DFT (r2SCAN) run on TaMo8 (space group I4/mmm, #139), applied [001]–[100] shear of +2.25% finished: density of states N(E) averaged over approximately E_F ± 0.2 eV = 0.482 states/eV per atom, energy relative to the unstrained structure = 2.368 meV/atom, τ = 2.239 GPa